First-principles data

crystal, case, functional, remark, result
amorphous InGaZnO4, "Zn atom (neighbours O at 1.92, 1.94 and 1.99 Å; nearest metal Ga at 2.90 Å; 4.47 Å from the defect) with the most spin in its sphere at an O vacancy holding one H (charge 0; as H on metal; the missing O was bonded to 3 In and 1 Ga; nearest metals Ga at 1.7 Å, In at 2.0 Å, In at 2.3 Å, In at 2.5 Å and Ga at 3.4 Å)", LAK on r2SCAN geometries, not checked against measurements; a learned potential made the glass; the isotropic part lacks core polarization; this form is never the stable one in HSE06, isotropic part of the ⁶⁷Zn hyperfine interaction 350 MHz; zinc-67 principal hyperfine parameter A of smallest magnitude 339 MHz; ⁶⁷Zn hyperfine coupling A_yy (intermediate-magnitude principal value) 340 MHz; ⁶⁷Zn hyperfine tensor eigenvalue of greatest magnitude 372 MHz
amorphous Ga-Zn oxide (Ga:Zn = 2:1), "Zn atom (neighbours O at 1.95, 2.02, 2.06 and 2.08 Å; H at 1.74 Å; nearest metal Ga at 2.79 Å; 1.74 Å from the defect) at interstitial H (charge 0; as H on metal; nearest metals Zn at 1.7 Å, Zn at 1.8 Å, Zn at 2.1 Å, Ga at 3.3 Å and Ga at 3.5 Å)", LAK on r2SCAN geometries, a learned potential made the glass; the isotropic part lacks core polarization; this form is never the stable one in HSE06, isotropic part of the ⁶⁷Zn hyperfine interaction -58.3 MHz; zinc-67 principal hyperfine parameter A of smallest magnitude -45.7 MHz; ⁶⁷Zn hyperfine coupling A_yy (intermediate-magnitude principal value) -52.6 MHz; ⁶⁷Zn hyperfine tensor eigenvalue of greatest magnitude -76.5 MHz
a-InGaZnO (In:Ga:Zn = 1:1:4), "Zn atom (neighbours O at 1.93, 1.96 and 2.02 Å; nearest metal Zn at 2.99 Å; 2.16 Å from the defect) at an O vacancy (charge +1; the missing O was bonded to 1 In, 1 Ga and 2 Zn; nearest metals Ga at 1.8 Å, Zn at 2.2 Å, In at 2.5 Å, Zn at 2.6 Å and Zn at 3.2 Å)", HSE06 on r2SCAN geometries, not checked against measurements; a learned potential made the glass; the isotropic part lacks core polarization; this form is never the stable one in HSE06, isotropic part of the ⁶⁷Zn hyperfine interaction 94.0 MHz; zinc-67 principal hyperfine parameter A of smallest magnitude 89.0 MHz; ⁶⁷Zn hyperfine coupling A_yy (intermediate-magnitude principal value) 90.0 MHz; ⁶⁷Zn hyperfine tensor eigenvalue of greatest magnitude 103 MHz
a-InGaZnO (In:Ga:Zn = 5:1:3), "Zn atom (neighbours O at 1.94, 2.01 and 2.14 Å; nearest metal Ga at 2.87 Å; 2.02 Å from the defect) with the most spin in its sphere at an O vacancy (charge +1; the missing O was bonded to 2 In and 2 Zn; nearest metals Zn at 2.0 Å, Zn at 2.0 Å, In at 2.5 Å, In at 2.7 Å and Zn at 2.8 Å)", LAK on r2SCAN geometries, not checked against measurements; a learned potential made the glass; it may ionize in a larger cell; the isotropic part lacks core polarization; this form is never the stable one in HSE06, isotropic part of the ⁶⁷Zn hyperfine interaction 374 MHz; zinc-67 principal hyperfine parameter A of smallest magnitude 365 MHz; ⁶⁷Zn hyperfine coupling A_yy (intermediate-magnitude principal value) 367 MHz; ⁶⁷Zn hyperfine tensor eigenvalue of greatest magnitude 391 MHz
a-Ga-Zn-O (cation ratio Ga:Zn = 5:1), "Zn atom (neighbours O at 1.91, 2.00 and 2.08 Å; nearest metal Ga at 2.77 Å; 3.38 Å from the defect) at an O vacancy holding one H (charge 0; as H on metal; the missing O was bonded to 3 Ga; nearest metals Ga at 1.8 Å, Ga at 1.9 Å, Ga at 2.8 Å, Ga at 2.9 Å and Zn at 3.4 Å)", r²SCAN, not checked against measurements; a learned potential made the glass; the structure isn't a minimum in HSE06; the isotropic part lacks core polarization; this form is never the stable one in HSE06, isotropic part of the ⁶⁷Zn hyperfine interaction 275 MHz; zinc-67 principal hyperfine parameter A of smallest magnitude 264 MHz; ⁶⁷Zn hyperfine coupling A_yy (intermediate-magnitude principal value) 266 MHz; ⁶⁷Zn hyperfine tensor eigenvalue of greatest magnitude 293 MHz
amorphous In-Zn oxide (In:Zn = 1:5), "Zn atom (neighbours O at 1.86, 1.90 and 1.95 Å; nearest metal Zn at 2.68 Å; 2.42 Å from the defect) at an O vacancy (charge +1; the missing O was bonded to 1 In and 3 Zn; nearest metals Zn at 2.0 Å, In at 2.0 Å, Zn at 2.3 Å, Zn at 2.4 Å and Zn at 3.6 Å)", HSE06 on r2SCAN geometries, not checked against measurements; a learned potential made the glass; the isotropic part lacks core polarization; this form is never the stable one in HSE06, isotropic part of the ⁶⁷Zn hyperfine interaction 13.1 MHz; zinc-67 principal hyperfine parameter A of smallest magnitude 9.9 MHz; ⁶⁷Zn hyperfine coupling A_yy (intermediate-magnitude principal value) 11.4 MHz; ⁶⁷Zn hyperfine tensor eigenvalue of greatest magnitude 18.1 MHz
a-Ga-Zn-O (cation ratio Ga:Zn = 1:2), "Zn atom (neighbours O at 1.85, 1.86 and 1.98 Å; nearest metal Zn at 2.89 Å; 4.55 Å from the defect) at an O vacancy (charge +1; the missing O was bonded to 1 Ga and 2 Zn; nearest metals Zn at 1.7 Å, Ga at 1.9 Å, Zn at 2.5 Å, Zn at 3.4 Å and Zn at 3.4 Å)", r²SCAN, not checked against measurements; a learned potential made the glass; the isotropic part lacks core polarization; this form is never the stable one in HSE06, isotropic part of the ⁶⁷Zn hyperfine interaction 10.7 MHz; zinc-67 principal hyperfine parameter A of smallest magnitude 10.1 MHz; ⁶⁷Zn hyperfine coupling A_yy (intermediate-magnitude principal value) 10.4 MHz; ⁶⁷Zn hyperfine tensor eigenvalue of greatest magnitude 11.7 MHz
a-InGaZnO (In:Ga:Zn = 4:2:3), "Zn atom (neighbours O at 1.92, 1.97, 2.10 and 2.38 Å; H at 1.78 Å; nearest metal Zn at 2.72 Å; 1.78 Å from the defect) at interstitial H (charge 0; as H on metal; nearest metals Zn at 1.8 Å, Ga at 2.6 Å, Zn at 2.8 Å, In at 2.8 Å and In at 3.1 Å)", LAK on r2SCAN geometries, a learned potential made the glass; the structure isn't a minimum in HSE06; the isotropic part lacks core polarization; this form is never the stable one in HSE06, isotropic part of the ⁶⁷Zn hyperfine interaction 10.9 MHz; zinc-67 principal hyperfine parameter A of smallest magnitude -1.9 MHz; ⁶⁷Zn hyperfine coupling A_yy (intermediate-magnitude principal value) 8.0 MHz; ⁶⁷Zn hyperfine tensor eigenvalue of greatest magnitude 26.6 MHz
a-Ga-Zn-O (cation ratio Ga:Zn = 1:5), "Zn atom (neighbours O at 1.93, 2.05, 2.12 and 2.13 Å; H at 1.70 Å; nearest metal Zn at 3.04 Å; 1.7 Å from the defect) at interstitial H (charge 0; as H on metal; nearest metals Zn at 1.7 Å, Zn at 1.7 Å, Ga at 2.9 Å, Zn at 3.0 Å and Zn at 3.1 Å)", r²SCAN, a learned potential made the glass; the structure isn't a minimum in HSE06; the isotropic part lacks core polarization; this form is never the stable one in HSE06, isotropic part of the ⁶⁷Zn hyperfine interaction -35.7 MHz; zinc-67 principal hyperfine parameter A of smallest magnitude -17.6 MHz; ⁶⁷Zn hyperfine coupling A_yy (intermediate-magnitude principal value) -36.4 MHz; ⁶⁷Zn hyperfine tensor eigenvalue of greatest magnitude -53.1 MHz
amorphous In-Ga-Zn oxide (In:Ga:Zn = 2:1:1), "Zn atom (neighbours O at 1.92, 1.94, 1.96 and 2.12 Å; H at 1.73 Å; nearest metal In at 2.93 Å; 1.73 Å from the defect) at interstitial H (charge 0; as H on metal; nearest metals Zn at 1.7 Å, In at 2.5 Å, Ga at 2.6 Å, In at 2.7 Å and In at 2.7 Å)", LAK on r2SCAN geometries, a learned potential made the glass; the isotropic part lacks core polarization; this form is never the stable one in HSE06, isotropic part of the ⁶⁷Zn hyperfine interaction -70.9 MHz; zinc-67 principal hyperfine parameter A of smallest magnitude -56.1 MHz; ⁶⁷Zn hyperfine coupling A_yy (intermediate-magnitude principal value) -61.1 MHz; ⁶⁷Zn hyperfine tensor eigenvalue of greatest magnitude -95.3 MHz
amorphous In-Ga-Zn oxide (In:Ga:Zn = 2:1:2), "Zn atom (neighbours O at 1.84, 1.87 and 2.16 Å; nearest metal Zn at 2.81 Å; 2.08 Å from the defect) at an O vacancy (charge +1; the missing O was bonded to 1 In and 3 Zn; nearest metals Zn at 1.5 Å, Zn at 2.1 Å, In at 2.5 Å, Zn at 3.5 Å and Ga at 3.6 Å)", HSE06 on r2SCAN geometries, not checked against measurements; a learned potential made the glass; it may ionize in a larger cell; the isotropic part lacks core polarization; this form is never the stable one in HSE06, isotropic part of the ⁶⁷Zn hyperfine interaction 74.5 MHz; zinc-67 principal hyperfine parameter A of smallest magnitude 65.9 MHz; ⁶⁷Zn hyperfine coupling A_yy (intermediate-magnitude principal value) 70.9 MHz; ⁶⁷Zn hyperfine tensor eigenvalue of greatest magnitude 86.8 MHz
a-InGaZnO (In:Ga:Zn = 1:3:6), "Zn atom (neighbours O at 1.94, 1.96 and 2.10 Å; nearest metal In at 2.94 Å; 4.8 Å from the defect) with the most spin in its sphere at an O vacancy holding one H (charge 0; as H on metal; the missing O was bonded to 1 In and 2 Zn; nearest metals Zn at 1.8 Å, In at 2.2 Å, Zn at 2.5 Å, Zn at 2.8 Å and Zn at 3.0 Å)", r²SCAN, not checked against measurements; a learned potential made the glass; it may ionize in a larger cell; the isotropic part lacks core polarization; this form is never the stable one in HSE06, isotropic part of the ⁶⁷Zn hyperfine interaction 324 MHz; zinc-67 principal hyperfine parameter A of smallest magnitude 314 MHz; ⁶⁷Zn hyperfine coupling A_yy (intermediate-magnitude principal value) 316 MHz; ⁶⁷Zn hyperfine tensor eigenvalue of greatest magnitude 341 MHz
a-InGaZnO (In:Ga:Zn = 1:1:2), "Zn atom (neighbours O at 1.84, 1.91 and 2.01 Å; nearest metal Zn at 2.90 Å; 1.96 Å from the defect) at an O vacancy (charge +1; the missing O was bonded to 2 In and 2 Zn; nearest metals Zn at 2.0 Å, In at 2.1 Å, In at 2.3 Å, Zn at 2.4 Å and In at 3.2 Å)", LAK on r2SCAN geometries, not checked against measurements; a learned potential made the glass; the isotropic part lacks core polarization; this form is never the stable one in HSE06, isotropic part of the ⁶⁷Zn hyperfine interaction 15.9 MHz; zinc-67 principal hyperfine parameter A of smallest magnitude 7.7 MHz; ⁶⁷Zn hyperfine coupling A_yy (intermediate-magnitude principal value) 13.0 MHz; ⁶⁷Zn hyperfine tensor eigenvalue of greatest magnitude 26.8 MHz
amorphous Ga-Zn oxide (Ga:Zn = 1:1), "Zn atom (neighbours O at 1.91, 1.94, 2.00 and 2.13 Å; nearest metal Zn at 2.77 Å; 5.2 Å from the defect) at an O vacancy (charge +1; the missing O was bonded to 1 Ga and 3 Zn; nearest metals Ga at 1.9 Å, Zn at 2.5 Å, Zn at 2.6 Å, Zn at 2.7 Å and Ga at 3.6 Å)", r²SCAN, not checked against measurements; a learned potential made the glass; the isotropic part lacks core polarization; this form is never the stable one in HSE06, isotropic part of the ⁶⁷Zn hyperfine interaction 9.2 MHz; zinc-67 principal hyperfine parameter A of smallest magnitude 8.4 MHz; ⁶⁷Zn hyperfine coupling A_yy (intermediate-magnitude principal value) 8.7 MHz; ⁶⁷Zn hyperfine tensor eigenvalue of greatest magnitude 10.6 MHz
amorphous In-Zn oxide (In:Zn = 1:3), "Zn atom (neighbours O at 1.98, 2.04, 2.09 and 2.35 Å; nearest metal Zn at 2.76 Å; 1.94 Å from the defect) at an O vacancy (charge +1; the missing O was bonded to 1 In and 3 Zn; nearest metals Zn at 1.9 Å, Zn at 1.9 Å, Zn at 2.5 Å, In at 2.6 Å and In at 3.3 Å)", r²SCAN, not checked against measurements; a learned potential made the glass; it may ionize in a larger cell; the isotropic part lacks core polarization; this form is never the stable one in HSE06, isotropic part of the ⁶⁷Zn hyperfine interaction 192 MHz; zinc-67 principal hyperfine parameter A of smallest magnitude 186 MHz; ⁶⁷Zn hyperfine coupling A_yy (intermediate-magnitude principal value) 187 MHz; ⁶⁷Zn hyperfine tensor eigenvalue of greatest magnitude 203 MHz
a-InGaZnO (In:Ga:Zn = 1:4:1), "Zn atom (neighbours O at 1.95, 1.97, 2.05 and 2.09 Å; nearest metal Ga at 3.21 Å; 3.27 Å from the defect) at an O vacancy (charge +1; the missing O was bonded to 3 Ga; nearest metals Ga at 1.8 Å, Ga at 2.4 Å, Ga at 2.8 Å, Ga at 2.9 Å and Ga at 3.1 Å)", HSE06 on r2SCAN geometries, not checked against measurements; a learned potential made the glass; the isotropic part lacks core polarization; this form is never the stable one in HSE06, isotropic part of the ⁶⁷Zn hyperfine interaction 2.6 MHz; zinc-67 principal hyperfine parameter A of smallest magnitude 1.4 MHz; ⁶⁷Zn hyperfine coupling A_yy (intermediate-magnitude principal value) 2.5 MHz; ⁶⁷Zn hyperfine tensor eigenvalue of greatest magnitude 3.9 MHz
a-InGaZnO (In:Ga:Zn = 3:1:2), "Zn atom (neighbours O at 1.93, 1.96, 1.96 and 2.01 Å; nearest metal In at 2.98 Å; 2.66 Å from the defect) at interstitial H (charge 0; as H on metal; nearest metals In at 2.4 Å, Zn at 2.7 Å, Zn at 2.8 Å, Zn at 3.0 Å and In at 3.1 Å)", r²SCAN, a learned potential made the glass; the structure isn't a minimum in HSE06; the isotropic part lacks core polarization; this form is never the stable one in HSE06, isotropic part of the ⁶⁷Zn hyperfine interaction -7.4 MHz; zinc-67 principal hyperfine parameter A of smallest magnitude -6.6 MHz; ⁶⁷Zn hyperfine coupling A_yy (intermediate-magnitude principal value) -7.4 MHz; ⁶⁷Zn hyperfine tensor eigenvalue of greatest magnitude -8.1 MHz
a-InGaZnO (In:Ga:Zn = 5:1:6), "Zn atom (neighbours O at 1.93, 1.98, 2.01, 2.22 and 2.37 Å; nearest metal Zn at 3.03 Å; 3.54 Å from the defect) at interstitial H (charge 0; as H on metal; nearest metals Zn at 1.6 Å, Zn at 1.8 Å, Zn at 2.4 Å, Zn at 3.2 Å and Zn at 3.3 Å)", r²SCAN, a learned potential made the glass; the structure isn't a minimum in HSE06; the isotropic part lacks core polarization; this form is never the stable one in HSE06, isotropic part of the ⁶⁷Zn hyperfine interaction -10.1 MHz; zinc-67 principal hyperfine parameter A of smallest magnitude -7.9 MHz; ⁶⁷Zn hyperfine coupling A_yy (intermediate-magnitude principal value) -10.2 MHz; ⁶⁷Zn hyperfine tensor eigenvalue of greatest magnitude -12.3 MHz
a-InGaZnO (In:Ga:Zn = 2:2:1), "Zn atom (neighbours O at 1.94, 1.97, 1.98 and 2.00 Å; nearest metal Zn at 2.94 Å; 2.9 Å from the defect) at interstitial H (charge 0; as H on metal; nearest metals Zn at 2.0 Å, Zn at 2.1 Å, Ga at 2.8 Å, Zn at 2.9 Å and Ga at 3.0 Å)", HSE06 on r2SCAN geometries, a learned potential made the glass; the isotropic part lacks core polarization; this form is never the stable one in HSE06, isotropic part of the ⁶⁷Zn hyperfine interaction -3.9 MHz; zinc-67 principal hyperfine parameter A of smallest magnitude -3.8 MHz; ⁶⁷Zn hyperfine coupling A_yy (intermediate-magnitude principal value) -4.0 MHz; ⁶⁷Zn hyperfine tensor eigenvalue of greatest magnitude -4.0 MHz
a-InGaZnO (In:Ga:Zn = 3:1:1), "Zn atom (neighbours O at 1.88, 1.90, 2.06 and 2.09 Å; H at 2.04 Å; nearest metal Zn at 2.76 Å; 2.04 Å from the defect) at interstitial H (charge 0; as H on metal; nearest metals Zn at 1.7 Å, Zn at 2.0 Å, In at 2.9 Å, In at 3.0 Å and In at 3.2 Å)", r²SCAN, a learned potential made the glass; the structure isn't a minimum in HSE06; the isotropic part lacks core polarization; this form is never the stable one in HSE06, isotropic part of the ⁶⁷Zn hyperfine interaction -24.8 MHz; zinc-67 principal hyperfine parameter A of smallest magnitude -21.2 MHz; ⁶⁷Zn hyperfine coupling A_yy (intermediate-magnitude principal value) -24.1 MHz; ⁶⁷Zn hyperfine tensor eigenvalue of greatest magnitude -29.0 MHz
a-In-Zn-O (cation ratio In:Zn = 1:2), metal with the most spin at interstitial H (charge 0; with a neutral H atom or a hole on O), r²SCAN, a learned potential made the glass; the isotropic part lacks core polarization; such forms are almost never the stable ones; some sites aren't minima in HSE06; most sites ionize in HSE06, isotropic ⁶⁷Zn hyperfine coupling (mean over 12 sites where that is Zn) -36.0 MHz; isotropic ⁶⁷Zn hyperfine coupling (lowest of 12 sites where that is Zn) -67.0 MHz; isotropic ⁶⁷Zn hyperfine coupling (highest of 12 sites where that is Zn) 5.0 MHz; scatter (1σ) of the isotropic ⁶⁷Zn hyperfine coupling (over 12 sites where that is Zn) 22 MHz
a-InGaZnO (In:Ga:Zn = 1:3:2), "Zn atom (neighbours O at 1.89, 1.90, 2.12 and 2.19 Å; nearest metal Ga at 2.87 Å; 3.87 Å from the defect) at an O vacancy (charge +1; the missing O was bonded to 2 Ga and 1 Zn; nearest metals Ga at 1.9 Å, Ga at 1.9 Å, Zn at 2.8 Å, Ga at 3.2 Å and Ga at 3.3 Å)", HSE06 on r2SCAN geometries, not checked against measurements; a learned potential made the glass; the isotropic part lacks core polarization; this form is never the stable one in HSE06, isotropic part of the ⁶⁷Zn hyperfine interaction -4.4 MHz; zinc-67 principal hyperfine parameter A of smallest magnitude -4.2 MHz; ⁶⁷Zn hyperfine coupling A_yy (intermediate-magnitude principal value) -4.4 MHz; ⁶⁷Zn hyperfine tensor eigenvalue of greatest magnitude -4.6 MHz
a-InGaZnO (In:Ga:Zn = 2:1:3), "Zn atom (neighbours O at 1.91, 1.97, 1.97 and 2.07 Å; nearest metal Zn at 2.78 Å; 2.85 Å from the defect) at interstitial H (charge 0; as H on metal; nearest metals Zn at 1.7 Å, In at 2.0 Å, Zn at 2.8 Å, Zn at 2.9 Å and Zn at 3.0 Å)", HSE06 on r2SCAN geometries, a learned potential made the glass; the structure isn't a minimum in HSE06; the isotropic part lacks core polarization; this form is never the stable one in HSE06, isotropic part of the ⁶⁷Zn hyperfine interaction -5.6 MHz; zinc-67 principal hyperfine parameter A of smallest magnitude -5.4 MHz; ⁶⁷Zn hyperfine coupling A_yy (intermediate-magnitude principal value) -5.4 MHz; ⁶⁷Zn hyperfine tensor eigenvalue of greatest magnitude -5.9 MHz
a-InGaZnO (In:Ga:Zn = 1:2:1), "Zn atom (neighbours O at 1.89, 1.90, 1.93 and 2.10 Å; nearest metal Ga at 3.06 Å; 4.76 Å from the defect) at an O vacancy (charge +1; the missing O was bonded to 1 In, 1 Ga and 1 Zn; nearest metals In at 1.9 Å, Zn at 2.0 Å, Ga at 2.6 Å, Ga at 3.7 Å and Ga at 3.9 Å)", HSE06 on r2SCAN geometries, not checked against measurements; a learned potential made the glass; the isotropic part lacks core polarization; this form is never the stable one in HSE06, isotropic part of the ⁶⁷Zn hyperfine interaction 5.5 MHz; zinc-67 principal hyperfine parameter A of smallest magnitude 4.8 MHz; ⁶⁷Zn hyperfine coupling A_yy (intermediate-magnitude principal value) 5.2 MHz; ⁶⁷Zn hyperfine tensor eigenvalue of greatest magnitude 6.5 MHz